Formula & Space group & Theory & Lightness (L*) & a* & CIE 1976 b* coordinate & CIE 1976 a,b chroma \\
\hline
Ti2Rh5Ge & Pbam & r2SCAN meta-GGA & 81 & 1 & -4 & 4 \\